{"formula": "CoMoGe", "sg": "Pnma, No. 62", "case": "pressurized to 6 GPa", "xc": "PET-OMat-S (machine-learned potential)", "volume [Å³/atom]": 13.1}
{"formula": "NbHfS₃Te", "sg": "P3m1, No. 156", "xc": "r²SCAN+rVV10", "volume [Å³/atom]": 22.6}